KLi2P (#160) / GGA-PBEsol / shear modulus (Hill average): 12.68 GPa / Young's modulus (Hill average): 32.29 GPa / elastic constant C11: 74.11 GPa / elastic constant C12: 11.82 GPa / elastic constant C13: 0.50 GPa
SrPbSn2O6 (#146) / GGA-PBEsol / volume: 15.0 Å³/atom